Within rev-vdW-DF2, Sn_5 on Si(111):CH3, one CH3 per outermost Si atom (lowest-energy structure found, unreacted with the surface) (remark: the same calculation in r2SCAN+rVV10 missed its lab check) is found to have a binding energy per atom against isolated adatoms (positive if bound) of 2.19 eV, an energy to detach one atom as an isolated adatom of 2.76 eV and an energy to split into adsorbed clusters of 3 and 2 atoms of 3.89 eV.